{"formula": "HgAsP", "case": "(11-20) film, about 9 Å thick (on the ordered crystal's own axes)", "xc": "HSE12s", "theoretical band gap [eV]": 0.28}
{"formula": "Sc1 Sn2 Zr3", "sg": "P-4m2, tetragonal", "case": "Sb atom occupying a Sn lattice site, site fraction 1/8", "xc": "DFT (r2SCAN)", "density of states within about 0.4 eV of the Fermi level [states/eV per atom]": 0.809}
{"formula": "Br6 K3 La1", "sg": "R-3, rhombohedral", "case": "Sr atom occupying a K lattice site (site 1 of 2), site fraction 1/12", "xc": "hybrid DFT (HSE06)", "theoretical widest gap near the Fermi level [eV]": 5.402, "largest spin moment on one atom [μB]": 0.106}
{"formula": "barium aluminum tantalate (Ba2AlTaO6)", "sg": "Fm-3m, cubic", "xc": "r2SCAN+D3(BJ)", "theoretical widest gap near the Fermi level [eV]": 4.151, "theoretical gap between filled and empty levels [eV]": 4.151}
{"formula": "Al3 As3 B1 N1", "sg": "P1, triclinic", "xc": "DFT (r2SCAN)", "lattice constant a [Å]": 3.636, "lattice constant b [Å]": 6.282, "lattice constant c [Å]": 6.397, "density [g/cm³]": 3.976, "mean distance to the nearest neighbour [Å]": 2.032, "mean distance from As to its 3 nearest neighbours [Å]": 2.313}
{"formula": "hexagonal gallium(II) sulfide", "case": "Cr atom occupying a Ga lattice site, site fraction 1/16", "xc": "r2SCAN+D3(BJ)", "net spin moment of the cell [μB]": 2.998, "largest spin moment on one atom [μB]": 3.156}
{"formula": "Co4 Ga3 Hf2", "sg": "C2/m, monoclinic", "case": "(0 0 1) slab, thickness t = 7.8 Å", "xc": "hybrid DFT (HSE06)", "net magnetic moment [μB/atom]": 0.63}
{"formula": "Br1 Ca4 I1 N2", "sg": "R-3m, rhombohedral", "case": "(11-20) slab, thickness t = 9.3 Å", "xc": "DFT-PBEsol", "electron affinity [eV]": 2.17}
{"formula": "Ca5 Nb1 O6", "sg": "C2/m, monoclinic", "xc": "WC", "remark": "doubtful: it includes the strain energy of another functional's geometry", "formation energy [eV/atom]": -2.83}
{"formula": "Al2 As6 B1 Ga1 In2", "sg": "Cm, monoclinic", "xc": "hybrid DFT (HSE06)", "volume [Å³/atom]": 22.8}
{"formula": "Au1 La2 O1 P2", "sg": "C2/m, monoclinic", "case": "(1 1 0) slab, thickness t = 4.0 Å", "xc": "hybrid DFT (HSE06)", "remark": "doubtful: it includes the strain energy of another functional's geometry", "surface energy [J/m2]": 0.83}
{"formula": "Ga8 Mg2 Ni1", "sg": "Cmmm, orthorhombic", "case": "Al atom occupying a Ga lattice site (site 2 of 3), site fraction 1/24", "xc": "hybrid DFT (HSE06)", "remark": "doubtful: it includes the strain energy of another functional's geometry", "substitution energy [eV]": 0.06}
{"formula": "lithium hexahydridoplatinate(IV) (Li2PtH6)", "sg": "Fm-3m, cubic", "case": "(1 1 1) slab, thickness t = 11.4 Å", "xc": "DFT (r2SCAN)", "surface energy [J/m2]": 0.18}
{"formula": "Cr2MoVO6", "sg": "R3", "case": "Sb substituting for Cr (site 2 of 2), 1 in 8", "xc": "DFT-PBEsol", "lattice constant a [Å]": 4.839, "lattice constant c [Å]": 14.62, "mean distance from the doped site to its 6 nearest neighbours [Å]": 2.210, "change in volume per atom [%]": 4.434}
{"formula": "In5AlP4Sb2", "sg": "P3m1", "case": "S substituting for Sb (site 1 of 2), 1 in 6", "xc": "DFT (r2SCAN)", "lattice constant a [Å]": 4.230, "lattice constant c [Å]": 21.21, "mean distance from the doped site to its 4 nearest neighbours [Å]": 2.623, "change in volume per atom [%]": -1.310}
{"formula": "S8 Ta2 V1 W1", "sg": "P3m1, trigonal", "case": "As atom occupying a S lattice site (site 6 of 8), site fraction 1/24", "xc": "PBEsol+DMFT", "largest lasting moment of a d shell in the paramagnet [μB]": 0.552, "largest instantaneous moment of a d shell [μB]": 1.830}
{"formula": "Zr6N2O", "sg": "Pnnm", "case": "(001) surface, 19.5 Å film", "xc": "DFT (r2SCAN)", "theoretical band gap [eV]": 0.00}
{"formula": "Mo1 Ta2 W1", "sg": "Fm-3m, cubic", "case": "neutral W on the Mo site, 32-site supercell", "xc": "hybrid DFT (HSE06)", "density of states within about 0.4 eV of the Fermi level [states/eV per atom]": 0.651}
{"formula": "Ge3 Ir1 Sr1", "sg": "I4mm, tetragonal", "case": "(1 0 0) slab, thickness t = 13.3 Å", "xc": "r2SCAN+SOC", "work function [eV]": 3.90}
{"formula": "MoPt2Cu", "sg": "P4/mmm", "case": "(110) surface, 7.8 Å film", "xc": "hybrid DFT (HSE06)", "theoretical band gap [eV]": 0.00}
{"formula": "Ti2WCu", "sg": "P4/mmm", "xc": "DFT-PBEsol", "bulk modulus [GPa]": 164}
{"formula": "Ga2Sn2Bi", "sg": "P4/mbm", "case": "(100) surface, 8.6 Å film", "xc": "HSE12s", "density of states within about 0.2 eV of the Fermi level [states/eV per atom]": 0.391}
{"formula": "Hf3 Si2", "sg": "P4/mbm, tetragonal", "case": "Na atom occupying a Hf lattice site (6-fold site), site fraction 1/18", "xc": "DFT (r2SCAN)", "lattice constant a [Å]": 6.993, "lattice constant c [Å]": 3.691, "mean distance from the doped site to its 6 nearest neighbours [Å]": 2.833, "change in volume per atom [%]": 0.940}
{"formula": "Ta3W2Mo", "sg": "P2/m", "case": "(100) surface, 8.4 Å film", "xc": "DFT (r2SCAN)", "surface energy [J/m2]": 3.43}